Simulation summary

Compound; Symmetry; Case; Theory; Remark; EA [eV]; measured
alpha-quartz SiO2; -; (0001) surface, 9.1 Å slab; HSEsol; -; 4.3; SiO2 (amorphous): electron affinity = 0.9 eV (298 K)
2H delafossite AuAlO2; -; (10-10) surface, 7.6 Å slab; GGA-PBE; -; 4.6; -
CsSrBr3; #62; (100) surface, 4.2 Å slab; GGA-PBEsol; -; 2.3; -
ZnSiCS; #160; (11-20) surface, 8.2 Å slab; PBEsol+D3(BJ); -; 4.0; -
GeZrO4; #65; (010) surface, 10.0 Å slab; r2SCAN+rVV10; -; 6.0; -
Ge2SSe; #26; two-dimensional crystal, 4L; PBE+rVV10L; doubtful; 3.5; -
SnSSe; #12; two-dimensional crystal, 2L; LDA+SOC; -; 5.6; -
MgZnO2; #166; (11-20) surface, 6.0 Å slab; PBE+D3; -; 4.0; -
BiSbS3; #160; two-dimensional crystal, 1-layer slab; DFT-LDA; doubtful; 5.5; -
In3PAsSb; -; (100) film, about 9 Å thick ({100} on the underlying tetragonal axes), with Bi for the outermost As; SCAN; -; 4.0; -
In2TeSe; #156; two-dimensional crystal, 3L; DFT-LDA; doubtful; 5.1; -
rock-salt KCl; Fm-3m; (001) surface, 15.6 Å film; PBE+D3; -; 1.2; KCl (Fm-3m): electron affinity = 0.4 eV
HgSO4; -; Al_{Hg} in a sheet, 1 of 4 replaced; MS2; doubtful; 5.9; -
rocksalt MgO; -; (110) surface, 9.0 Å slab; PBEsol+D3(BJ); -; 2.3; MgO (Fm-3m): electron affinity = 1 eV
corundum-type Rh2O3; -; (0001) surface, 9.2 Å slab; GGA-PBEsol; -; 4.6; -
GaAlO3; R-3; (0001) surface, 4.5 Å film; GGA-PBE; -; 3.2; -
Mo4Se5S3; Cm; sheet, 1 layer; PBE+D3(BJ); doubtful; 3.8; -
Mg2ZnO3; #12; (001) surface, 11.3 Å slab; GGA-PBEsol; -; 3.7; -
1T-PtSe2; #164; two-dimensional crystal, 1-layer slab; GGA-PBE; -; 4.2; -
TiSnO4; #119; (100) surface, 5.8 Å slab; GGA-PBE; -; 4.3; -
alpha-SnO; #129; two-dimensional crystal, 2L; revPBE+D3(BJ); -; 3.4; SnO (P4/nmm): electron affinity = 3.8 eV (printed film about 4 nm thick, UPS)
Si2GeSn; #160; (11-20) surface, 8.2 Å layer with hydrogen surface passivation; HSE; -; 3.1; -
CdHgSSe; #156; (11-20) surface, 6.5 Å slab; GGA-PBE; -; 4.4; -
CdGeSe2; R3m; sheet, 1 layer; HSE06@PBE; doubtful; 5.5; -
Ga2AsCl; #31; (100) surface, 8.0 Å slab; DFT-LDA; -; 4.2; -
Ga2AlP3; #156; (11-20) surface, 5.8 Å slab; GGA-PBE; -; 5.1; -
Zr3TiSe8; #25; two-dimensional crystal, 2L; HSE03; doubtful; 5.2; -
Pb5S4Se; #139; (100) surface, 8.3 Å slab; RPBE; -; 3.2; -
3R-WS2; R3m; sheet, 4 layers; HSE06@PBE; doubtful; 3.6; -
BaSb2O6; #162; (11-20) surface, 10.8 Å slab; PBE0@PBE; -; 4.1; -
marcasite-type OsP2; Pnnm; (010) surface, 17.7 Å film; AM05; -; 4.7; -
chalcopyrite AgGaSe2; I-42d; (110) surface, 8.6 Å film; GGA-PBE; -; 4.4; -